{"compound": "hydroxylated α-Al2O3(0001) slab carrying 15.3 bridging OH groups per square nanometer of surface", "system": "C atom (in CH3O3S, which has no bond to the surface; bonded to 3 H and S) of reacted MeSO3H (split into CH3O3S (with no bond to the surface) and H (on O)), adsorbed at a surface density of 0.73 × 10¹⁴ per cm²", "method": "r2SCAN+rVV10", "remark": "other products may be lower", "bonded C–H distance [Å]": 1.09, "bonded C–S distance [Å]": 1.77, "height h above the top non-H atom of the adsorbate-free slab [Å]": 4.7}